crystal; symmetry; case; functional; remark; result
gas-phase negative ion formation via e⁻ + MoOCl₄ → MoCl₄⁻ + O; -; -; CCSD(T)//ωB97X-D3(BJ); "not checked against measurements; a large triples correction"; 0 K thermochemical threshold energy 2.00 eV
SiC; P63mc; interstitial Si at the C core of the basal 90° Shockley partial, 4H polytype, Burgers vector 1/3⟨1-100⟩, line along ⟨11-20⟩, glide plane (0001), core structure: glide set, with the double-period reconstruction, one defect per 12.3 Å of line; r²SCAN; not checked against measurements; "core-site defect level (+2/+1) above bulk E_v 0.65 eV; core-site defect level (+1/0) above bulk E_v 1.26 eV; core-site defect level (0/-1) above bulk E_v 1.83 eV; core-site defect level (-1/-2) above bulk E_v 2.20 eV; (+3/+2) transition level above the bulk valence band maximum for the defect in bulk material 0.53 eV; (+2/0) transition level above the bulk valence band maximum for the defect in bulk material 1.80 eV"
Y-doped polar orthorhombic HfO₂ (Pca2₁) with Y on 6.25% of cation sites and charge-compensating vacancies on 1.56% of O sites; -; (111) layer strained biaxially by -1%, random alloy modelled by a single Hf₃₀Y₂O₆₃ SQS, no domain walls, long axis as 1 and polarization direction as 3, fluorite taken as the nonpolar reference; LDA; not checked against measurements; "C11 427 GPa; C22 407 GPa; C33 397 GPa; C23 143 GPa; C13 146 GPa; C12 182 GPa"
the gas-phase oxidative addition Rh(acac) + CH3OH → RhH(CH3O)(acac); -; acac: acetylacetonate; ωB97X-D3(BJ); -; "O–H bond length (reacting bond, second reactant) 0.96 angstrom; Mayer's bond order for the reacting oxygen-hydrogen bond in the second-listed reactant 0.98; Hirshfeld atomic charge q(O) in the second reactant -0.26 e"